First-principles data

crystal & space group & functional & result \\
\hline
TlUBr4 & C2/c & r²SCAN+U & average Bader charge of Tl 0.74 e; average Bader charge of U 1.93 e; average Bader charge of Br -0.67 e \\
monoclinic Pd₂SbTe₂ & No. 12 & r2SCAN & maximum ρλ over the transport axes 21.0 ×10⁻¹⁶ Ω m² \\